compound  space group  method  remark  result
rhombohedral Co6PrB3  R32  PBE  4f moments left out  net spin moment 0.12 μB/atom
triclinic Hf7O11N2  P1  PBE  -  enthalpy of formation -3.08 eV atom⁻¹
tetragonal SnMgSm  I4/mmm  r²SCAN  -  atomic volume 26.6 Å^3/atom
YCr2Si2C  P4/mmm  r²SCAN  -  G 105.5 GPa; modulus of elasticity 258 GPa